Computed values

| Compound | Symmetry | Case | Theory | Net moment [μB per atom] |
|---|---|---|---|---|
| CrZn<sub>3</sub> | I4/mmm | spins antiparallel between neighbouring (001) planes | r²SCAN | 0.00 |